Computed values

A magnesium substitutional on molybdenum (Mg_Mo) in γ-molybdenum monocarbide [#187] (on 1 of 18 sublattice sites) was studied in DFT-HSE06, where its density of states N(E) averaged over approximately EF ± 0.4 eV equals 0.206 states/eV per atom.

Ti3B3N [#63] was studied in PET-MAD-S 1.6 (machine-learned potential) (remark: without LO-TO splitting), where its highest phonon wavenumber at q = 0 (without LO–TO splitting) equals 809 1/cm.

Within DFT (LDA), Li3Ag2Cu [#38] is found to have a density of states N(E) averaged over approximately EF ± 0.4 eV of 0.310 states/eV per atom.

Within rev-vdW-DF2, HfZrTiTe4Se2 [#8] is found to have an enthalpy of formation of -0.96 eV atom⁻¹.